Simulation summary

| formula | symmetry | system | theory | work function [eV] |
|---|---|---|---|---|
| ψ-Au3In2 (0001) surface | - | In termination above Au | DFT (r2SCAN) | 4.3 |
| HgSbAs | R3m | (10-110) surface, ending in Hg over As | r²SCAN+rVV10 | 4.7 |
| monoclinic SrNb5Se8 (001) surface | C2/m | Nb termination above SrSe2 | DFT (r2SCAN) | 3.2 |
| tetragonal BaIn4 (001) surface | I4/mmm | Ba termination above In | DFT (r2SCAN) | 2.1 |
| L21 ScCu2Ga (100) surface | - | ScGa termination above 2 Cu | DFT (r2SCAN) | 3.6 |
| monoclinic Rh3IrGe4 (001) surface | Pm | Ge termination above Ir | DFT (r2SCAN) | 4.7 |
| hexagonal Zr5Ge3N (0001) surface | P6_3/mcm | Zr2N termination above Zr3Ge3 | DFT (r2SCAN) | 2.6 |
| CoN | F-43m | (110) surface, ending in half a plane of CoN over CoN | DFT (r2SCAN) | 5.0 |
| hexagonal SrAlGe (10-11) surface | P-6m2 | Ge termination above Sr | DFT (r2SCAN) | 3.6 |
| LaMnCuGe2 | I-4m2 | (001) surface, ending in La over Ge | DFT (r2SCAN) | 2.3 |
| tetragonal Mo2CrB2 (100) surface | P4/mbm | Cr termination above B | DFT (r2SCAN) | 4.1 |
| MnSiON | Pca21 | (100) surface, ending in Mn over Si | DFT (r2SCAN) | 4.8 |
| orthorhombic BaPdAs2 (110) surface | Cmcm | Ba termination above As | DFT (r2SCAN) | 2.5 |
| LaIrSi | P213 | (111) surface, ending in 3 La over 3 Ir | DFT (r2SCAN) | 2.6 |
| orthorhombic SrLaGa3 (130) surface | Cmcm | La termination above Ga | DFT (r2SCAN) | 3.0 |
| tetragonal SrRu2As2 (103) surface | I4/mmm | Ru termination above As | DFT (r2SCAN) | 3.9 |
| trigonal Li9Al4Sn5 (10-11) surface | P-3m1 | a half layer of Sn termination above Li and Li | DFT (r2SCAN) | 3.8 |
| orthorhombic EuNiGe2 (010) surface | Cmcm | Ge termination above Eu | DFT (r2SCAN) | 4.5 |
| hexagonal TaFeB (0001) surface | P-62m | Ta3B termination above Fe3B2 | DFT (r2SCAN) | 4.6 |
| tetragonal LaAg2Si2 (101) surface | I4/mmm | a half layer of La termination above Ag | DFT (r2SCAN) | 2.5 |
| orthorhombic MgHf2In3 (010) surface | Cmmm | MgIn termination above Hf | DFT (r2SCAN) | 4.2 |
| TiPdAl | P63/mmc | (10-11) surface, ending in Al over Ti | DFT (r2SCAN) | 4.0 |
| cubic Ho5Mg24 (211) surface | I-43m | Mg termination above 2 Mg | DFT (r2SCAN) | 3.5 |
| tetragonal Y2IrIn8 (001) surface | P4/mmm | 2 In termination above YIn | DFT (r2SCAN) | 4.4 |
| half-Heusler MgNiBi | F-43m | (100) surface, ending in half a plane of Ni over MgBi | DFT (r2SCAN) | 4.1 |
| orthorhombic LaYbSe3 (010) surface | Cmcm | a half layer of La termination above 2 Se | r²SCAN+rVV10 | 3.4 |
| CaYRh2Zn | Imm2 | (101) surface, ending in Ca over 2 Rh | DFT (r2SCAN) | 2.5 |
| monoclinic Ca2Ir2InSn3 (001) surface | Cm | Sn termination above CaIr | DFT (r2SCAN) | 4.2 |
| hexagonal ZrFe6P4 (10-10) surface | P-6m2 | 2 P termination above Fe | DFT (r2SCAN) | 4.9 |
| tetragonal AlV2O4 (110) surface | I4_1/amd | V2O4 termination above Al | DFT (r2SCAN) | 4.0 |
| tetragonal tungsten bronze Ba3Ta5O15 (100) surface | - | TaO (out of TaO2) termination above O (out of TaO2), Ba, O, O, TaO, O, O, BaTaO, O, O, TaO, O, O, Ba and TaO2 | DFT (r2SCAN) | 3.3 |
| orthorhombic LaIrIn4 (010) surface | Cmcm | 2 In termination above In | DFT (r2SCAN) | 3.9 |